Computed values

| formula | space group | case | experimental value | functional | remark | specific surface energy [J m⁻²] |
|---|---|---|---|---|---|---|
| barium copper phosphide (BaCu2P4) | Fddd, #70 | (101)-oriented surface | - | DFT-r2SCAN | - | 0.6 |
| copper beryllium aluminum oxide (CuBe3AlO5) | P6_3mc, #186 | (11-20)-oriented surface | - | r2SCAN+U | - | 1.5 |
| AgCu2PSe4 | I-4 | (312) surface | - | r2SCAN+rVV10 | may be polar | 0.5 |
| MnAs2O6 | P-31m | (10-11) surface | - | r2SCAN+U | - | 1.0 |
| manganese gold boride (MnAuB) | Cmcm, #63 | (150)-oriented surface | - | DFT-r2SCAN | - | 1.3 |
| GaCuLaCaO5 | Cm, #8 | (141)-oriented surface | - | DFT-r2SCAN | may be polar | 1.2 |
| ScGeO | P4/nmm | (001) surface | - | DFT-r2SCAN | - | 1.1 |
| 4H-gallium arsenide | - | (21-30)-oriented surface | GaAs (F-43m): surface energy 0.76 J/m² (single crystal, (110) face, double cantilever beam) | DFT-r2SCAN | - | 0.7 |